Simulation summary

Compound	Symmetry	Method	ΔHf [eV/atom]
Sm4GaSbS9	Aea2	RPBE	-1.48